MgZn$_6$Se$_5$Te$_2$ (R3m, No. 160), biaxially strained by +0.8% in the (0001) plane by r2SCAN → strain along the (0001) plane normal -0.505 %